First-principles data

reaction Co(EtCp)* + H* → Co* + EtCpH* on Co(0001), EtCpH: 1-ethylcyclopentadiene
functional: rev-vdW-DF2
remark: this method missed its lab check; only an estimate, as no saddle converged
activation barrier from the separately adsorbed reactants: 2.02 eV

CH3CH2CH3(ads) → CH3CH2CH2(ads) + H(ads) on the Ru(10-15) surface
functional: optB88-vdW//rev-vdW-DF2
remark: the same calculation in rev-vdW-DF2 missed its lab check
activation barrier from the adsorbed reactant: 0.55 eV
energy of the transition state relative to the gas-phase reactant: -0.12 eV